Computed values

formula, symmetry, case, functional, calculated density [g/cm³], ⟨dNN⟩ [Å], a-axis lattice constant [Å], cell parameter along the c axis [Å], mean nearest-neighbour (NN) distance of selenium for a coordination number of 3 [Å], mean nearest-neighbour (NN) distance of sulfur for a coordination number of 3 [Å]
WMoSeSTe₂, "P3m1, trigonal", 2 + 2 superlattice, PBE+D3(BJ), 8.475, 2.560, 3.352, 26.02, 2.535, 2.429